formula; space group; method; calculated band gap [eV]
CsPaS3; Pm-3m; DD-r2SCANH with spin-orbit coupling; 2.0